Mg6S5Te [P3m1]; MACE-MPA-0 (machine-learned potential); C44 14.23 GPa; isotropic Poisson ratio (VRH) 0.358; polycrystalline longitudinal elastic wave velocity vl 5.368 km/s; polycrystalline transverse sound velocity 2.526 km/s; θD from the mean sound velocity 289.7 K